Simulation summary

1. initially bare β-Si3N4(10-10), then modified (2 N replaced by 3 O: 3.0 per nm²), recoil ejection of Si from the surface, kick along the outward normal to the Si atom, which has 2 Si-N and 2 Si-O bonds to the surface and lies 0.88 Å below the highest atom, 1.32 nm² cell at 0 K, one trajectory after a recoil of 21.42 eV: r2SCAN molecular dynamics force pulling the Si back (at 41.48 fs) 3.50 eV/Å, force pulling the Si back (at 52.23 fs) 2.17 eV/Å, force pulling the Si back (at 64.78 fs) 1.26 eV/Å, force pulling the Si back (at 81.27 fs) 0.79 eV/Å, force pulling the Si back (at 99.15 fs) 0.24 eV/Å